Computed values

rev-vdW-DF2 predicts that Ta₃HfSi₂Ge₂ (Pm) has a mean density of states in a window of roughly ±0.2 eV centred on EF of 0.551 states/eV per atom.

SCAN0 predicts that beta-O (R-3m) has a magnetic moment of 1.00 μ_B/atom.

HSEsol predicts that Sn₄Ni₃ (C2/m) (uniaxial strain ε = -1.2% along [100]) (remark: doubtful: the average over energy may be far from the value at the Fermi level itself, and can even change the other way) has a mean density of states in a window of roughly ±0.2 eV centred on EF of 0.314 states/eV per atom.

r²SCAN predicts that HfSi₄C₄Sn (Cm) ((001) in-plane biaxial strain of +3%) has an E(ε) − E(0) of 21.60 meV per atom and a direction-averaged in-plane stress σip (positive for tension) of 7.851 GPa.

r2SCAN+rVV10 predicts that Al₅GaN₅Sb (P3m1) ((0001) in-plane biaxial strain of +1.5%) has a mean density of states in a window of roughly ±0.4 eV centred on EF of 0.093 states/eV per atom, an E(ε) − E(0) of 6.617 meV per atom and a direction-averaged in-plane stress σip (positive for tension) of 5.434 GPa.

r²SCAN predicts that CoNbGe (Pnma) has a formation energy per atom of -0.44 eV per atom.

MACE-MPA-0 (machine-learned potential) gives Pt₅Co (P4/mmm) a volume per atom of 15.0 Å³ per atom.

r2SCAN+D3(BJ) gives H₂TeNF₅ (P2₁) a theoretical minimum vertical band gap of 3.544 eV.

LDA predicts that AlScCs₂F₄Cl₄ (I4/mmm) (remark: doubtful: it includes the strain energy of another functional's geometry) has a formation energy per atom of -3.08 eV per atom.

HSE06+D3(BJ) predicts that SnHf₄S₉Te (P3m1) (remark: doubtful: it includes the strain energy of another functional's geometry) has a formation energy per atom of -1.51 eV per atom.

OFR2 predicts that CrPd₂Te₄ (C2/m) (two-up, two-down spin sequence) has a largest on-site spin moment of 2.890 μB and a total energy with respect to the solution started from parallel spins of 13.47 meV per Cr atom.

r²SCAN gives YV2Ru3 (P4/mmm) (remark: doubtful: the average over energy may be far from the value at the Fermi level itself, and can even change the other way) a mean density of states in a window of roughly ±0.2 eV centred on EF of 0.779 states/eV per atom.

rev-vdW-DF2 gives InAgS (Ima2) (remark: doubtful: it relaxed to a cell whose proportions differ from the given one's by over 8%) a formation energy per atom of -0.16 eV per atom.

RS-DDH gives orthorhombic silicon disulfide a theoretical minimum vertical band gap of 5.235 eV.

EAM (force field) predicts that FeTi₂ (I4/mmm) (remark: doubtful: it relaxed to a cell whose proportions differ from the given one's by over 8%; without LO-TO splitting) has a highest optical phonon frequency at Γ of 297 cm⁻¹.

vdW-DF2 gives Pt₂Sn₂TiSe₁₀ (P3m1) (uniaxial strain ε = +2.4% along [11̄00]) a theoretical band gap of 0.00 eV.

PBEsol predicts that CsRbAg6Te4 (C2/m) (-1.6% uniaxial strain along [001]) (remark: doubtful: the result may have an error that comes from the set-up or the analysis) has a hole effective mass (harmonic mean over directions) of 0.452 mₑ.

LDA predicts that stannite copper zinc silicon sulfide (I4̄2m) has an optical absorption threshold at 10 per micron of 2.506 eV, a reflectivity at 589 nm of 28.09 %, a refractive index at a wavelength of 589 nm of 3.239, an extinction coefficient κ (λ = 589 nm) of 0.217, a refractive index at a wavelength of 193 nm of 2.521 and an extinction coefficient κ (λ = 193 nm) of 1.907.

r2SCAN+rVV10 predicts that AlBNP (C2/m) has a density ρ of 2.707 g/cm3, a ⟨dNN⟩ of 1.669 Å, a unit cell dimension a of 12.46 Å, a unit cell dimension b of 3.215 Å, a c-axis length of 5.579 Å and a conventional-cell β of 114.7 deg.

r2SCAN+rVV10 predicts that FePSe₄ (C2/m) has a formation energy per atom of -0.18 eV per atom.

SCAN+rVV10 gives C8H9IN2O3 (P-1) (remark: doubtful: it includes the strain energy of another functional's geometry) a formation energy per atom of -0.38 eV per atom.

r2SCAN+D3(BJ) gives C₂H₂N₂S (Pnma) (at a pressure of 4 GPa) a softest optical mode frequency at q = 0 (negative if unstable) of 28.03 cm⁻¹.

LDA gives HgInAu₄Ag₂Mg₄ (P2/m) (remark: doubtful: it includes the strain energy of another functional's geometry) a formation energy per atom of -0.44 eV per atom.

LDA gives Pd₈Ta (I4/mmm) a mean density of states in a window of roughly ±0.2 eV centred on EF of 0.813 states/eV per atom.